Q: What does r2SCAN+rVV10 give for P-3m1 NiTe2(0001) on F-43m BeS(110)?
A: The shortest distance across is 3.46 Å and the interface dipole is -0.05 eV.